crystal, space group, case, theory, remark, result
triclinic MoN2F4, "P-1, no. 2", -, rVV10, without LO-TO splitting, highest Γ-point phonon frequency 2321 1/cm
tetragonal Ti5W intermetallic, "P4/mmm, no. 123", -, r2SCAN+SOC, -, theoretical band gap 0.00 eV
tetragonal Cd4HgSeTe4, "I-4, no. 82", uniaxially strained by -1.2% along [110], HSE06, -, cell parameter along the c axis 6.521 Å; mass per unit volume 6.079 g/cc; mean distance to the closest neighbouring atom 2.753 Å; shortest Se nearest-neighbour distance 2.676 Å; longest Se–X distance (X = first-shell neighbor) 2.678 Å; strain averaged over the two transverse directions 0.436 %
monoclinic Sc5Ir intermetallic, "C2/m, no. 12", -, r²SCAN, -, theoretical band gap 0.00 eV
orthorhombic Ca6Mg3AgAu2 intermetallic, "Cmmm, no. 65", -, LDA, -, volume 25.0 A^3/atom
orthorhombic cobalt boride CoB, "Cmcm, no. 63", -, r²SCAN, without LO-TO splitting, highest Γ-point phonon frequency 711 1/cm
rhombohedral PtSSe, "R-3m, no. 166", shear strain of +5.4% between the [1-100] and [0001] directions, rVV10, -, strain energy per atom 1.268 meV/atom; shear component of the stress tensor 0.217 GPa
trigonal BaSr2NiSi2O8, "P-3m1, no. 164", -, r²SCAN, -, lowest optical phonon frequency at Γ (imaginary shown as negative) 65.67 1/cm
orthorhombic Ba2PdCu intermetallic, "Amm2, no. 38", -, MACE-MPA-0 (machine-learned potential), without LO-TO splitting, highest Γ-point phonon frequency 126 1/cm
YTeF, P63mc, on the lattice of YSeF, HSE06, -, theoretical band gap 2.34 eV
Ti3C2, C2/m, -, PBEsol, -, room-temperature resistivity 16.2 μΩ cm
CaF2-type NiSi2, -, "biaxial ε∥ = +3.6%, (111) plane", LDA, -, in-plane ρλ product 10.33 10⁻¹⁶ Ω m²; ρλ along the c-axis 13.52 10⁻¹⁶ Ω m²; strain energy per atom 28.47 meV/atom; ⟨σ∥⟩ (tension positive) 9.836 GPa
tetragonal MgFe2SiP, "I4mm, no. 107", -, SevenNet-l3i5 (machine-learned potential), -, polycrystalline shear modulus in the Voigt-Reuss-Hill approximation 47.08 GPa; modulus of elasticity (Hill average) 128.4 GPa; C11 241.1 GPa; C12 144.9 GPa; C13 113.5 GPa; C33 206.9 GPa
monoclinic TlAlPAs, "Cc, no. 9", -, PBEsol, -, "lattice parameter along the a axis 8.250 Å; lattice constant b 8.248 Å; cell parameter along the c axis 7.101 Å; mass per unit volume 5.670 g/cc; mean distance to the closest neighbouring atom 2.451 Å; ∠(a, c) of the conventional cell 125.2 °"
tetragonal manganese gallium silicide MnGaSi, "I4/mmm, no. 139", -, HISS, -, theoretical band gap 0.00 eV
cubic silver niobium selenide Ag3NbSe4, "P-43m, no. 215", -, PET-MAD-S 1.6+D3(BJ) (machine-learned potential), without LO-TO splitting, highest Γ-point phonon frequency 281 1/cm
tetragonal zirconium vanadium carbide Zr2VC3, "I4/mmm, no. 139", using the Zr2TiC3 cell parameters, LDA, -, theoretical band gap 0.00 eV
trigonal Mg2Zn4S3Te3, "P3m1, no. 156", -, PBEsol, doubtful, lattice thermal conductivity κL along c at 300 K 2.585 W/mK
hexagonal VZn3 intermetallic, "P6_3/mmc, no. 194", -, r²SCAN, -, density of states within about 0.2 eV of the Fermi energy 0.347 states/eV per atom; spin polarization P close to the Fermi level -2.67 %; maximum atom-resolved spin moment 1.267 Bohr magnetons; ΔE relative to Pm-3m 57.96 meV/atom
orthorhombic Al3PAsSb, "Imm2, no. 44", -, LDA, -, volume 23.4 A^3/atom
ScAlSe2O6F2, Pm, -, r²SCAN, -, avg. NN distance at the Al site (7 neighbors) 2.048 Å
tetragonal barium niobium gold arsenide BaNbAuAs2, "I-4m2, no. 119", -, r²SCAN, -, "density of states within about 0.2 eV of the Fermi energy 0.839 states/eV per atom; orientationally averaged unscreened plasma frequency 2.463 eV; intraband plasma frequency ωp (E ∥ ab) 2.695 eV; c-axis Drude plasma frequency 1.914 eV; product of resistivity and electron mean free path, averaged over directions 21.24 10⁻¹⁶ Ω m²; in-plane ρλ product 18.29 10⁻¹⁶ Ω m²"
orthorhombic Hf2ZrGa3 intermetallic, "Cmmm, no. 65", "biaxial ε∥ = +2.25%, (001) plane", r²SCAN, -, longest Zr–X distance (X = first-shell neighbor) 3.082 Å; strain along the (001) plane normal -2.114 %
orthorhombic La3ZnCd intermetallic, "Cmcm, no. 63", -, HISS, -, "density of states within about 0.4 eV of the Fermi energy 0.871 states/eV per atom; maximum zone-centre vibrational frequency of the computational cell 138.5 1/cm; E_mix (ref. La3Zn2 and La3Cd2, both I4/mmm) 14.15 meV/atom"